BaLaTiMoO6 (C2/m)
functional: r²SCAN
formation energy: -3.13 eV per atom

BaLa2O4 (Fd-3m, no. 227)
functional: r²SCAN
formation energy: -3.41 eV per atom